## free-standing (010) slab of polar orthorhombic (Pca21) Hf₀.₅Zr₀.₅O₂ with 2 cation layers, polar axis c, Hf and Zr in alternate planes, in-plane lattice relaxed, with areas as cut, bare
LDA on r2SCAN+rVV10 geometries results
remark: not checked against measurements
energy of the parent bulk crystal relative to the bulk monoclinic (P21/c) phase: 43.3 meV per cation

## free-standing (101) slab of polar orthorhombic (Pca21) ZrO₂ with 8 cation layers, polar axis: c, surface substitution: O by NH, 1 per face, cell area: 37 Å²
r2SCAN on r2SCAN+rVV10 geometries results
remark: not checked against measurements
energy of the parent bulk crystal relative to the bulk monoclinic (P21/c) phase: 50.0 meV per cation

## free-standing (111) slab of polar orthorhombic (Pca21) HfO₂ with 3 cation layers, polar direction c, O → 2 F exchanges at a density of 4 per 45 Å² per surface, face signs follow the as-cut polarization
PBEsol on r2SCAN+rVV10 geometries results
remark: not checked against measurements
energy of the parent bulk crystal relative to the bulk monoclinic (P21/c) phase: 60.0 meV per cation